Calculated properties

Calculations on N on O's site near the interface of amorphous Al2O3 on amorphous InGaZnO4 (1.8 Å into the amorphous InGaZnO4 from interface 2, at a site bonded to 2 In + 2 Zn) with DFT-HSE06 (remark: one site in one model; one charge is only metastable; the glass itself may hold the carrier; includes a wider rearrangement of the stack; not converged with the cell's size; an unsure charge correction; this method missed its lab check; includes rebonding) yield a vertical charge transition level above the VBM of amorphous InGaZnO4 (charge +3 → +4) of 0.91 eV, a Franck-Condon shift in the final state of the +3 → +4 charge transition of 1.79 eV and a ΔQ = (Σ m_i ΔR_i²)^½ between charge states +4 and +3 of 7.6 amu^½ Å.